HSE run on NbCu3 [I4/mmm] (remark: doubtful: it includes the strain energy of another functional's geometry) finished: formation energy from the elements = 0.16 eV atom⁻¹
GGA-PBEsol run on ZrRhPtIn [I-4m2] (remark: doubtful) finished: ab-plane electron-phonon resistivity at 300 K = 46.06 μΩ cm, phonon resistivity ρ_ph parallel to c at T = 300 K = 17.36 μΩ cm, electron-phonon coupling constant λ = 0.100, electron mean free path at 300 K = 18.56 nm
HSEsol run on AlCaCuY [#216] finished: density of states within about 0.2 eV of the Fermi energy = 0.467 states/eV per atom, average electron speed at the Fermi level = 5.882 10⁵ m/s, G_VRH = 29.08 GPa, VRH Young's modulus = 74.25 GPa, elastic modulus C11 = 74.21 GPa, elastic modulus C12 = 45.96 GPa
HSE run on Ca₃O₈V₂ [#12] finished: lattice parameter along the a axis = 9.981 Å, b-axis length = 5.516 Å, unit-cell parameter c = 6.766 Å, crystal density = 3.413 g/cc, average nearest-neighbour interatomic distance = 1.830 Å, angle between the a and c axes of the conventional cell = 113.9 degrees [experiment: Ca3O8V2 (R3c): density = 3.177 g/cm³ (X-ray density)]
GGA-PBEsol run on LaBiO2Br2 [P4mm] finished: frequency of the lowest Γ-point optical mode (negative values denote imaginary frequencies) = 55.89 cm^-1, direction-averaged optical dielectric constant = 6.063, κ_l,avg (300 K) = 2.489 W/(m·K), κ_L perpendicular to c at 300 K = 3.386 W/(m·K), lattice contribution to the c-axis thermal conductivity at 300 K = 0.694 W/(m·K), average κ_L at 300 K (isotopically pure) = 2.499 W/(m·K)
rVV10 run on Hf2SnSSe5 [Cm], +2% uniaxial strain along [010] finished: strain energy per atom = 2.813 meV atom⁻¹, σ (uniaxial, tension positive) = 1.721 GPa
r²SCAN run on Na2LaTlI6 [R3], at 1 GPa finished: volume per atom = 40.8 Å³/atom
GGA-PBEsol run on FNSiSnSr₆ [#216] finished: frequency of the lowest Γ-point optical mode (negative values denote imaginary frequencies) = -36.78 cm^-1
HSE run on FeNb₂ [#164] (remark: doubtful: a missing or small moment may come from starting with too little spin, or none) finished: formation energy from the elements = 0.37 eV atom⁻¹
optB86b-vdW run on L12 GeMn₃ finished: net magnetic moment μ = 1.26 μ_B/atom [experiment: GeMn3 (D0_22, I4/mmm): saturation moment per atom = 0.23 μB (298 K, composition Mn3.4Ge)]
DFT-LDA run on W [#191] (remark: without LO-TO splitting) finished: highest optical phonon frequency at Γ = 170 cm^-1
r2SCAN+D3(BJ)-ATM run on Cl₆CsIn₂K [#146] finished: direction-averaged optical dielectric constant = 3.357, polarization-averaged long-wavelength refractive index = 1.832
GGA-PBEsol run on Ag₃Cu [#139] finished: volume per atom = 15.4 Å³/atom
GGA-PBEsol run on Al₂HfPt₄Y [#187] finished: frequency of the lowest Γ-point optical mode (negative values denote imaginary frequencies) = 66.14 cm^-1, ab-plane electron-phonon resistivity at 300 K = 17.47 μΩ cm, phonon resistivity ρ_ph parallel to c at T = 300 K = 44.04 μΩ cm, electron-phonon coupling constant λ = 0.380, electron mean free path at 300 K = 7.197 nm
DFT-LDA run on MgO₆P₂ [#12] finished: volume per atom = 10.8 Å³/atom
GGA-PBEsol run on GaInO₃ II finished: computed band gap = 1.51 eV [experiment: GaInO3 (β-Ga2O3 type, C2/m): band gap = 3.3 eV (approximate)]
r²SCAN run on InNi₅ [#65] (remark: without LO-TO splitting) finished: highest optical phonon frequency at Γ = 260 cm^-1
SevenNet-0+D3(BJ) (machine-learned potential) run on Br₆LiRb₂Rh [#164] finished: G_VRH = 3.62 GPa, VRH Young's modulus = 9.96 GPa, elastic modulus C11 = 24.46 GPa, elastic modulus C12 = 11.56 GPa, elastic modulus C13 = 5.23 GPa, elastic modulus C33 = 28.71 GPa
GGA-PBEsol run on AgInPdPt [#47] finished: formation energy from the elements = -0.36 eV atom⁻¹
PBEsol+DMFT run on TiZrGe [Ima2], on the lattice of TiNbGe (remark: doubtful: differences from other cells or methods may come from unequal k-meshes, smearings or other settings) finished: quasiparticle mass renormalization = 1.092
PET-OMat-S (machine-learned potential) run on MgSe₂Sr [#166] finished: G_VRH = 26.71 GPa, VRH Young's modulus = 67.72 GPa, elastic modulus C11 = 80.06 GPa, elastic modulus C12 = 34.28 GPa, elastic modulus C13 = 30.39 GPa, elastic modulus C33 = 87.29 GPa
HSE run on CdSiN2 [I-42d], +2.4% biaxial strain in the (001) plane, other dimensions held (remark: without LO-TO splitting) finished: highest optical phonon frequency at Γ = 884 cm^-1
Stillinger-Weber (force field) run on ordered Cd₀.₅Zn₀.₅S [#186] finished: volume per atom = 22.2 Å³/atom
HISS run on 4H-Ag [#194], uniaxial strain ∥ [112̄0]: -2.4% (remark: doubtful) finished: strain energy per atom = 2.321 meV atom⁻¹